First-principles data

We ran r2SCAN+rVV10 shifted to the HSE06 gap on C2HK5N4 (space group No. 130) and found that its long-wavelength refractive index is 1.68, its high-frequency relative permittivity is 2.81, its real part of the complex refractive index at 589 nm is 1.71, its zero-frequency electronic birefringence Δn(0) is 0.221, its Δn at 589 nm is 0.243 and its Vd is 31. We ran r2SCAN shifted to the HSE06 gap on Bi4Ru6O19 (space group No. 1) and found that its long-wavelength refractive index is 4.02, its high-frequency relative permittivity is 16.2, its real part of the complex refractive index at 589 nm is 2.68, its zero-frequency electronic birefringence Δn(0) is 0.330, its Δn at 589 nm is 0.194 and its photon energy hν at the 1 per micron onset of direct absorption is 0.92 eV. We ran r2SCAN+rVV10 shifted to the HSE06 gap on Mg3Si2O5(OH)4 (space group No. 185) and found that its long-wavelength refractive index is 1.54, its high-frequency relative permittivity is 2.38, its real part of the complex refractive index at 589 nm is 1.55, its zero-frequency electronic birefringence Δn(0) is 0.029, its Δn at 589 nm is 0.029 and its Vd is 82. Experimentally, Mg3Si2O5(OH)4 (antigorite) has a refractive index of 1.57 (single crystal, at 589 nm, mean refractive index). Experimentally, Mg3Si2O5(OH)4 (serpentine) has a size of the birefringence of 0.013 (at 589 nm). When LiLa5Si4ON10 (space group No. 1) is calculated with r2SCAN shifted to the HSE06 gap, the long-wavelength refractive index is 2.35, the high-frequency relative permittivity is 5.51, the real part of the complex refractive index at 589 nm is 2.44, the zero-frequency electronic birefringence Δn(0) is 0.088, the Δn at 589 nm is 0.106 and the Vd is 19. We ran r2SCAN+rVV10 shifted to the HSE06 gap on C11H13Cl2N3O8 (space group No. 4) and found that its long-wavelength refractive index is 1.70, its high-frequency relative permittivity is 2.90, its real part of the complex refractive index at 589 nm is 1.74, its zero-frequency electronic birefringence Δn(0) is 0.142, its Δn at 589 nm is 0.157 and its Vd is 26. When Tl2NpI2Br4 (space group C2/m) is calculated with r2SCAN+rVV10 shifted to the HSE06 gap, the long-wavelength refractive index is 2.11, the high-frequency relative permittivity is 4.43, the real part of the complex refractive index at 589 nm is 2.21, the zero-frequency electronic birefringence Δn(0) is 0.039, the Δn at 589 nm is 0.063 and the photon energy hν at the 1 per micron onset of direct absorption is 2.77 eV. When Pb6SeS5 (space group No. 12) is calculated with r2SCAN+rVV10 shifted to the HSE06 gap, the long-wavelength refractive index is 3.77, the high-frequency relative permittivity is 14.2, the real part of the complex refractive index at 589 nm is 4.63, the zero-frequency electronic birefringence Δn(0) is 0.004, the Δn at 589 nm is 0.011 and the photon energy hν at the 1 per micron onset of direct absorption is 0.94 eV. We ran r2SCAN+rVV10 shifted to the HSE06 gap on Ba2MgAs2 (space group No. 36) and found that its long-wavelength refractive index is 2.85, its high-frequency relative permittivity is 8.13, its real part of the complex refractive index at 589 nm is 3.49, its zero-frequency electronic birefringence Δn(0) is 0.085, its Δn at 589 nm is 0.154 and its photon energy hν at the 1 per micron onset of direct absorption is 1.66 eV. When NaSr2YSe4 (space group No. 10) is calculated with r2SCAN+rVV10 shifted to the HSE06 gap, the long-wavelength refractive index is 2.29, the high-frequency relative permittivity is 5.26, the real part of the complex refractive index at 589 nm is 2.44, the zero-frequency electronic birefringence Δn(0) is 0.076, the Δn at 589 nm is 0.104 and the photon energy hν at the 1 per micron onset of direct absorption is 3.31 eV. When RbInH2 (space group No. 62) is calculated with r2SCAN shifted to the HSE06 gap, the long-wavelength refractive index is 2.33, the high-frequency relative permittivity is 5.41, the zero-frequency electronic birefringence Δn(0) is 0.859, the Δn at 589 nm is 4.372, the photon energy hν at the 1 per micron onset of direct absorption is 2.01 eV and the calculated optical absorption onset relative to Eg is 0.01 eV. We ran r2SCAN+rVV10 shifted to the HSE06 gap on CsK2AlAs2 (space group No. 72) and found that its long-wavelength refractive index is 2.54, its high-frequency relative permittivity is 6.44, its real part of the complex refractive index at 589 nm is 3.00, its zero-frequency electronic birefringence Δn(0) is 0.127, its Δn at 589 nm is 0.135 and its photon energy hν at the 1 per micron onset of direct absorption is 1.52 eV. When NaIrTl2H6 (space group P-3m1) is calculated with r2SCAN shifted to the HSE06 gap, the long-wavelength refractive index is 2.30, the high-frequency relative permittivity is 5.28, the real part of the complex refractive index at 589 nm is 2.44, the zero-frequency electronic birefringence Δn(0) is 0.162, the Δn at 589 nm is 0.178 and the Vd is 12.